Crystal  Space group  System  Method  Remark  Result
amorphous SiO2 with 4.1 OH per nm²  -  tricarbonyl(2,3-dimethylbutadiene)ruthenium adsorbed on a full inhibitor layer of acetic acid (bound by AcOH + OH* → C2H3O2* + H2O; 3.4 per nm²), 1.45 nm² cell  r²SCAN+rVV10  not checked against measurements; one patch of a glass that a learned potential made; the slab has a lower form  adsorption energy of the intact molecule, negative when bound -0.78 eV
amorphous InGaZnO4 of low density (5.53 g/cm³)  -  Ga atom (bonded to 4 O; 2.51 Å from the defect) at interstitial H (charge +1; as a hydroxyl; nearest metals Zn at 2.4 Å, Ga at 2.5 Å, Ga at 2.5 Å, In at 2.6 Å and In at 3.0 Å)  HSE06 on r²SCAN geometries  such values missed their lab check; a learned potential made the glass  ⁷¹Ga quadrupolar coupling constant C_Q -28.3 MHz
HCl/β-Ga2O3(010) (reconstructed, initially bare, HCl coverage 5.1 nm⁻²)  -  1.37 nm² supercell  r²SCAN+rVV10  a rebuilt layer, which a real surface needn't reach; from a provisional projection  arithmetic mean of the Cl-Ga ICOHP over added Cl atoms bonded to 1 Ga -6.58 eV; mean BO(Cl–Ga) by ICOBI, added Cl bonded to 1 Ga 0.82
Si  Fd-3m, No. 227  Si knock-on, PKA bonded to 4 Si, 144-atom supercell, T = 0 K, recoil about 3° off [100] and 52° from the direction to a bonded neighbor, impact parameter 1.9 Å with the Si atom 1.4 Å ahead, single trajectory at a PKA energy of 15.7 eV  r²SCAN molecular dynamics  from the last frame, without relaxing  number of silicon vacancies remaining 0.00; number of displaced atoms remaining (interstitial, off-site or antisite) 2; number of atoms relocated to another lattice site of their own species 0.00; final PKA displacement 1.8 Å